With B2GP-PLYP-D3(BJ)//ωB97X-D3(BJ), we obtain for gaseous HfOI (name: iodooxohafnium) (remark: not checked against measurements) a VIE of 7.45 eV, an adiabatic IE of 7.42 eV and an adiabatic electron affinity (AEA) of 1.96 eV. Calculations on the reaction Al(Cp)* → Al* + (Cp)* on Al/Ni-terminated NiAl(110) with harmonic transition-state theory on r2SCAN+rVV10//rev-vdW-DF2 (remark: the same calculation in rev-vdW-DF2 missed its lab check on barriers) yield a log10(k_f/s⁻¹) at 200 °C of -7.0, a log10(k_f/s⁻¹) at 300 °C of -3.6, a log10(k_f/s⁻¹) at 400 °C of -1.2, a log10 of the reverse rate coefficient in s⁻¹ per surface site at 300 °C, for unit coverages of the reacting species of 8.1 and a log10 of the fraction of gas-phase collisions with the surface that lead to reaction at 300 °C of 0.0. Calculations on Co substituting for Cu at the (112)[1-10] symmetric tilt grain boundary in θ-CuAl₂ (number of solute atoms per unit GB area = 1.21 nm⁻²) with RPBE (remark: not checked against measurements; may include another fault beside the boundary; a lower structure may exist) yield an energy of segregation from the same kind of site in bulk CuAl₂ to the most stable site (negative if bound) of -0.50 eV. With r2SCAN meta-GGA, we obtain for an O atom (bonded to 2 Ga and 1 Zn; 3.02 Å from the defect) at interstitial H (charge +1; as a hydroxyl; nearest metals Ga at 2.4 Å, Zn at 2.6 Å, Ga at 2.6 Å, Ga at 3.1 Å and Zn at 3.1 Å) in InGaZnO₄ in the amorphous phase (remark: not checked against measurements; a learned potential made the glass; without the cell's charged background, about 0.2 eV higher per unit of positive charge; with the core hole its sign may differ) an initial-state O 1s core-level binding energy shift relative to the O average in the defect-free film of 0.20 eV and an initial-state oxygen 1s core-electron binding energy minus that of the same atom without the defect of 0.16 eV. Calculations on the reaction O-H* + Ru(EtCp)(dmpd) → O-Ru(EtCp)* + Hdmpd (Ru(EtCp)(dmpd) = (2,4-dimethylpentadienyl)(ethylcyclopentadienyl)ruthenium) on methylated amorphous SiO2 (a model of SiOCH), with 2.8 Si-CH3 and 1.4 OH per nm² (1.45 nm² cell) with HSE06-D3(BJ)//r2SCAN+rVV10 (remark: not checked against measurements; one patch of a glass that a learned potential made; the slab may have a lower form) yield a reaction energy from the separated reactants to the adsorbed products of -0.56 eV, an energy of the separated products relative to the separated reactants of 1.10 eV and a reaction energy for desorption of the gaseous product of 1.66 eV. With HSE06 hybrid DFT, we obtain for near-interface N vacancy in Al₂O₃/Al₀.₂₅Ga₀.₇₅N(0001) (1.5 Å into the Al0.25Ga0.75N from interface 1, the Ga face, (0001), of Al0.25Ga0.75N against Al2O3, at a site bonded to 1 Al + 3 Ga, Fermi level at the VBM of Al0.25Ga0.75N, against N2 molecules) (remark: one site in one model; not checked against measurements) a formation energy for a defect charge of 0 of 4.47 eV, a formation energy for a defect charge of -1 of 7.80 eV, a formation energy for a defect charge of -2 of 12.09 eV and a formation energy for a defect charge of -3 of 16.38 eV. With DFT-LDA, we obtain for wurtzite GaN doped with 41.7% La on the cation sites (zero stress, one Ga₂₈La₂₀N₄₈ special quasirandom structure (SQS)) (remark: not checked against measurements) a static dielectric constant in the c-plane, strain-clamped of 21.16 and a static k value along c at fixed strain of 23.45. Calculations on Ru hopping between interstitial positions in niobium nitride Nb₄N₃ in I4/mmm, no. 139 with RPBE on r2SCAN geometries (remark: not checked against measurements) yield a migration energy for three-dimensional diffusion of 3.04 eV and a transition-state solution energy of Ru, highest saddle, vs. elemental bulk Ru of 8.12 eV. With LDA on r2SCAN+rVV10 geometries, we obtain for an isolated slab with 5 metal-atom layers built from bulk ferroelectric Pca21 HfO₂ in the (111) orientation (c is the polar axis, 3 O exchanged for 2 N, 1× per 45 Å² on each surface) (remark: not checked against measurements) an energy of the parent bulk crystal relative to the bulk monoclinic (P21/c) phase of 48.6 meV per cation and a vacuum level difference between the polar faces (positive minus negative) of -0.68 eV. With r2SCAN+rVV10, we obtain for wurtzite Ga₀.₇₅Sc₀.₂₅N doped with 12.5% B on the cation sites (cell and ions relaxed to zero stress, one Ga₃₀Sc₁₂B₆N₄₈ SQS cell, single ferroelectric domain) a frozen-ion piezoelectric constant e33 of -0.81 C m⁻², an ion-relaxation contribution to e33 of 2.92 C m⁻² and a clamped-ion elastic modulus C33 of 414 GPa. Calculations on electron-impact cracking of GeH₃(OH) gas to GeH₂(OH)⁺ + H + 2e⁻ with B2GP-PLYP-D3(BJ)//ωB97X-D3(BJ) (remark: not checked against measurements) yield a thermochemical reaction threshold ΔE(0 K) of 10.92 eV. Calculations on gaseous OsBr3 (name: osmium tribromide) with ωB97X-D3(BJ) yield a harmonic vibrational wavenumber (mode 1 of 6, in increasing order) of 34 cm⁻¹, a harmonic vibrational wavenumber (mode 2 of 6, in increasing order) of 67 cm⁻¹, a harmonic vibrational wavenumber (mode 3 of 6, in increasing order) of 67 cm⁻¹, a harmonic vibrational wavenumber (mode 4 of 6, in increasing order) of 255 cm⁻¹, a harmonic vibrational wavenumber (mode 5 of 6, in increasing order) of 303 cm⁻¹ and a harmonic vibrational wavenumber (mode 6 of 6, in increasing order) of 307 cm⁻¹.